Formula & Space group & Functional & Remark & CBM effective mass [m₀] \\
\hline
Al2 Fe4 Nb1 Ta1 & R-3m & optB88-vdW & doubtful: the gap is so narrow that the bands may be inverted & 0.24 \\